Computed values

* otherwise unpassivated AlAs(110) surface, reaction H* → H(g) (desorption of a radical) at a surface Al atom, next to an unterminated As atom, 1.36 nm² supercell: rev-vdW-DF2//r²SCAN+rVV10 (remark: not checked against measurements) desorption energy, ΔE_des 1.72 eV
* otherwise H-covered (0001) surface of 4H-SiC, reaction SiH3* → SiH3(g) (desorption of a radical) at a surface Si atom, H adsorbed on a neighbouring Si atom, 0.98 nm² slab cell: r²SCAN+rVV10 (remark: not checked against measurements) desorption energy, ΔE_des 3.06 eV